First-principles data

Within one-shot HSE06 on r²SCAN+rVV10 orbitals and geometries, an unsupported (110) nanosheet comprising 3 cationic layers of m-HfO<sub>2</sub> (P21/c) (adsorbate-free) (remark: not checked against measurements; it may have no barrier to the lower form; only metastable; the k-mesh can miss a band edge) is found to have an electron affinity χ referenced to the bulk CBM on the side with the higher vacuum level of 1.11 eV and an electron affinity measured from the bulk E<sub>C</sub> to the lower of the two surface vacuum levels of 1.00 eV. Within r²SCAN ΔSCF, an O atom (neighbours Zn at 1.98 Å (which has 5 O), Zn at 2.12 Å (4 O), In at 2.14 Å (6 O), In at 2.23 Å (5 O); 3.48 Å from the defect) at an O vacancy holding one H (charge +1; as H on metal; the missing O was bonded to 2 In and 1 Zn; nearest metals In at 1.8 Å, Zn at 1.9 Å, In at 2.1 Å, In at 3.3 Å and Zn at 3.4 Å) in a-In–Ga–Zn–O with cation ratio In:Ga:Zn = 3:1:1 (remark: not checked against measurements; a learned potential made the glass; includes a lasting rearrangement of the glass; without the cell's charged background, about 0.2 eV higher per unit of positive charge) is found to have an O 1s XPS binding energy shift vs. the mean over O atoms in the defect-free film of 0.00 eV. A suspended 0.75 nm diameter [111]-oriented nanowire of rhodium silicide (RhSi) (P2<sub>1</sub>3, No. 198) (wire stoichiometry Rh<sub>14</sub>Si<sub>14</sub>, 28 atoms in the 1D unit cell, temperature 300 K, axial current flow) was studied in PBEsol on rescaled r²SCAN geometries (remark: not checked against measurements; partly reconstructed from the ideal cut; gapped, so only thermal carriers conduct and the value is very unsure), where its Sharvin conductance equals 0.252 G₀, its G<sub>ballistic</sub>/A equals 0.0443 ×10¹⁵ S/m², its per-area ballistic conductance ratio (G/A)/(G/A)_bulk equals 0.432 and its conductivity ratio σ/σ<sub>bulk</sub> assuming equal, constant relaxation times equals 0.156. ThCr2Si2-type YIr<sub>2</sub>Si<sub>2</sub> (J ∥ [1-10] on (111), single crystal, Fuchs-Sondheimer-type diffuse surfaces with p = 0) was studied in r²SCAN + a Boltzmann size-effect model (remark: not checked against measurements; its bulk resistivity comes from a calculation that missed its lab check), where its 295 K resistivity of a 5 nm-thick film equals 42.7 micro-ohm cm, its 295 K resistivity of a 10 nm-thick film equals 33.8 micro-ohm cm and its 295 K resistivity of a 20 nm-thick film equals 29.1 micro-ohm cm. The reaction Ti-O + H2O → Ti-OH + H-O of one molecule with one Ti-O bond in amorphous SrTiO3 (at one 1.96 Å bond picked for a low product, with the attacked Ti bonded to 5 O, and the leaving O to 2 Ti and 1 Sr at angles of 103° and 121° to the bond) was studied in r²SCAN on r²SCAN+rVV10 geometries (remark: the same calculation in r2SCAN+rVV10 missed its lab check on reaction energies; a learned potential made the glass; other bonds change too; the search is unsure in glasses with a metal; the attacked bond doesn't fully break), where its E(product) − E(empty glass) − E(free molecule) equals -1.14 eV. dissociative electron attachment to gas-phase TaO(NH<sub>2</sub>)<sub>2</sub> yielding Ta(NH<sub>2</sub>)<sub>2</sub>⁻ + O was studied in ωB97M-V//ωB97X-D3(BJ) (remark: not checked against measurements), where its thermochemical threshold at 0 K equals 7.87 eV. Within HSE06 on r²SCAN geometries, a Ga atom (bonded to 4 O; 3.99 Å from the defect) at interstitial H (charge +1; as a hydroxyl; nearest metals Zn at 2.4 Å, In at 2.5 Å, Zn at 2.6 Å, In at 2.7 Å and Ga at 3.0 Å) in a-In–Ga–Zn–O with cation ratio In:Ga:Zn = 4:2:3 (remark: such values missed their lab check; a learned potential made the glass; the sign means little, as η is near 1) is found to have a quadrupole interaction constant C_Q of the ⁷¹Ga nucleus of 5.9 MHz. Within RPBE//rev-vdW-DF2, the reaction SiH3I* → SiH2I* + H* on Si-terminated C49-TiSi2(021) (axes a < c < b) (remark: it probably has a faster way to split; further bonds break past the saddle; the reactant is unbound in this method, so this means little) is found to have a barrier height from the adsorbed reactant to the transition state of 0.03 eV. Within r²SCAN+rVV10, bis(ethylcyclopentadienyl)ruthenium adsorbed on a full inhibitor layer of acetic acid (bound by AcOH → C2H3O* + O* + ½ H2; 3.9 per nm²) on clean Mo(110) (cell footprint 1.54 nm²) (remark: not checked against measurements) is found to have a molecular adsorption energy (negative if bound) of -1.03 eV. Within HISS, selenium on a lattice site (Se<sub>Ge</sub>) in germanium (Ge) (spin state with total moment 0 μB for defect charge +2 and 1 μB for defect charge +1) (remark: this method missed its lab check) is found to have a (2+/+) defect level above the top of the valence band of 0.51 eV and a (2+/+) defect level below the bottom of the conduction band of 0.55 eV. Measurements on Ge (Fd-3m) find a defect level above the valence band of 0.22 eV (single crystal, for Se, Se+ level, double donor, Hall effect) and a defect level below the conduction band of 268.2 meV (for Se, double donor, neutral Se0 ground state A1). Within r²SCAN+rVV10//rev-vdW-DF2, the H-elimination step cyclo[CH<sub>2</sub>CH<sub>2</sub>CH<sub>2</sub>CH<sub>2</sub>CH<sub>2</sub>CH<sub>2</sub>CH<sub>2</sub>CH]* → cyclo[CH<sub>2</sub>CH<sub>2</sub>CH<sub>2</sub>CH<sub>2</sub>CH<sub>2</sub>CH<sub>2</sub>CHCH]* + H* on an Ir(111) slab (remark: not checked against measurements) is found to have a reaction energy relative to isolated adsorbed species, without coadsorbate interactions of -0.51 eV. Within scalar-relativistic Hartree-Fock, a neutral Ar atom interacting with a neutral Fe atom in vacuum (energies in the center-of-mass system, classical scattering by the repulsive branch of the lowest state identified) (remark: not checked against measurements) is found to have a transport cross-section σ<sub>tr</sub> at E = 100 eV of 3.29 Å², a transport cross-section σ<sub>tr</sub> at E = 300 eV of 1.84 Å², a transport cross-section σ<sub>tr</sub> at E = 1000 eV of 0.954 Å² and a transport cross-section σ<sub>tr</sub> at E = 3000 eV of 0.449 Å². A C atom (in C4H10Al; bonded to 2 H, C and Al, and to Ni of the surface) of reacted AlEt3 (split into C4H10Al (on Ni) and C2H5 (on Si)) on clean (010)-oriented NiSi surface (Pnma convention, b shorter than a and c) (θ = 0.89 nm⁻²) was studied in PBEsol ΔSCF on r²SCAN+rVV10 geometries (remark: its lab check passed, but had no case like this; the thin slab distorts; the surface is metastable, as it has a lower form; other products may be lower), where its E<sub>B</sub>(C 1s) (E<sub>F</sub> = 0, calibrated to one experimental line) equals 283.82 eV. the exchange reaction GeCl<sub>4</sub>(g) + Al(C<sub>2</sub>H<sub>5</sub>)<sub>3</sub>(g) → GeCl<sub>3</sub>CH<sub>2</sub>CH<sub>3</sub>(g) + Al(C<sub>2</sub>H<sub>5</sub>)<sub>2</sub>Cl(g) was studied in PW6B95-D3(BJ)//ωB97X-D3(BJ) (remark: not checked against measurements), where its enthalpy of reaction at 298 K equals -137.1 kJ/mol. A freestanding 3.04-nm-thick (100)-oriented thin film of copper (Cu) (Fm-3m, No. 225) (17 monolayers, 300 K, transport along [001]) was studied in RPBE on rescaled r²SCAN geometries (remark: not checked against measurements), where its G<sub>ball</sub>/W (ΔE<sub>F</sub> = -0.2 eV) equals 39.3 G₀/nm, its G<sub>ball</sub>/W (ΔE<sub>F</sub> = -0.1 eV) equals 39.8 G₀/nm, its G<sub>ball</sub>/W (ΔE<sub>F</sub> = +0.1 eV) equals 42.0 G₀/nm and its G<sub>ball</sub>/W (ΔE<sub>F</sub> = +0.2 eV) equals 41.9 G₀/nm. Ta(CH<sub>3</sub>O)<sub>5</sub>(NH<sub>3</sub>)_ad on N-term. ε-TaN(10-11) was studied in rev-vdW-DF2, where its adsorbate net charge from Bader charge analysis equals -0.56 e, its work function shift on adsorption at 1 adsorbate per 1.96 nm² equals -0.80 eV and its wavenumber of the stiffest harmonic adsorbate mode equals 3452 cm^-1. A Si atom (in Cl2Si; bonded to 2 Cl, and to N and Si of the surface) of reacted SiCl2 (turned into Cl2H2NSi (with NH2 from the slab, on Si)) on β-Si<sub>3</sub>N<sub>4</sub>(0001) slab terminated by 6.0 NH<sub>2</sub> and 6.0 NH per square nanometer of surface (θ = 0.67 nm⁻²) was studied in r²SCAN ΔSCF on r²SCAN+rVV10 geometries (remark: not checked against measurements; other products may be lower), where its silicon 2p3/2 core-electron binding energy shift (ΔCEBE) from Si bonded to 2 Cl in gaseous SiCl<sub>2</sub> equals -3.40 eV, its Si 2p3/2 initial-state shift vs. Si bound to 2 Cl in SiCl<sub>2</sub>(g) equals -1.54 eV and its final-state term of ΔBE(Si 2p3/2) vs. gas-phase SiCl<sub>2</sub> (reference Si bonded to 2 Cl) equals -1.86 eV. An In atom (bonded to 5 O; 2.65 Å from the defect) at interstitial H (charge +1; as a hydroxyl; nearest metals In at 2.7 Å, Ga at 2.7 Å, In at 2.7 Å, Ga at 2.8 Å and In at 2.9 Å) in a-InGaO (In:Ga = 1:1) was studied in LAK on r²SCAN geometries (remark: such values missed their lab check, which had only other elements; a learned potential made the glass; includes a lasting rearrangement of the glass; the sign means little, as η is near 1), where its nuclear quadrupole interaction constant C_Q(¹¹⁵In) equals 177 MHz. Within r²SCAN+rVV10, HfO<sub>2</sub> (polar orthorhombic, Pca2_1) co-doped with Y on 6.25% and Gd on 6.25% of cation sites, with charge-compensating vacancies on 3.12% of the O sublattice (zero stress, single Hf<sub>28</sub>Y<sub>2</sub>Gd<sub>2</sub>O<sub>62</sub> SQS, single domain, axis 1 ∥ long axis, axis 3 ∥ P (fluorite reference)) (remark: not checked against measurements) is found to have an elastic modulus C44 of 80 GPa, an elastic modulus C55 of 65 GPa and an elastic modulus C66 of 107 GPa. The reaction Hf(NMe2)4 → C8H23HfN4* + H* (by C-H scission; Hf(NMe2)4 = tetrakis(dimethylamido)hafnium) at a full inhibitor layer of hexamethyldisilazane (bound by SiMe3(NHSiMe3) → Si2C6H18N* + ½ H2; 2.0 per nm²), less one molecule per cell, on clean W(110) (at a gas pressure of 10 Pa, in a 1.48 nm² simulation cell) was studied in transition-state theory on r²SCAN+rVV10 (remark: not checked against measurements; assumes that the H is carried off; other bonds change too; with estimated vibrations), where its log10 of the site-normalized net reaction rate in s⁻¹ at 150 °C, with competing channels neglected equals 4.1, its log10 of the site-normalized net reaction rate in s⁻¹ at 250 °C, with competing channels neglected equals 4.1 and its log10 of the site-normalized net reaction rate in s⁻¹ at 350 °C, with competing channels neglected equals 3.9. the gas-phase dissociative electron attachment e⁻ + HfCl2(NEtMe) → HfCl2⁻ + NEtMe was studied in PBE0-D3(BJ)//ωB97X-D3(BJ) (remark: not checked against measurements), where its thermochemical threshold at 0 K equals 2.79 eV. the gas-phase reaction SiEt3 → SiEt2 + Et was studied in ωB97M-V//PBE0-D3(BJ), where its bond dissociation enthalpy, ΔH_298 equals 237.8 kJ/mol, its free energy change ΔG for the reaction at 298 K, 1 bar equals 182 kJ/mol, its free energy change ΔG for the reaction at 500 K, 1 bar equals 143 kJ/mol and its free energy change ΔG for the reaction at 700 K, 1 bar equals 105 kJ/mol. gaseous RuH2(CO)4⁻ (doublet, anion of: tetracarbonyldihydridoruthenium) was studied in ωB97X-D3(BJ), where its distance from the Ru centre to the nearest ligand H atom equals 1.635 Å, its longest Ru–H distance from the central atom to a ligand equals 1.651 Å, its distance from the Ru centre to the nearest ligand C atom equals 1.899 Å, its longest Ru–C distance from the central atom to a ligand equals 2.159 Å, its smallest C–Ru–C valence angle equals 89 degrees and its θ<sub>max</sub>(C–Ru–C) equals 165 degrees. the gas-phase ion-pair dissociation e⁻ + COBr<sub>2</sub> → CBr<sub>2</sub>⁺ + O⁻ + e⁻ was studied in PBE0-D3(BJ)//ωB97X-D3(BJ) (remark: not checked against measurements), where its thermochemical threshold at 0 K equals 14.59 eV.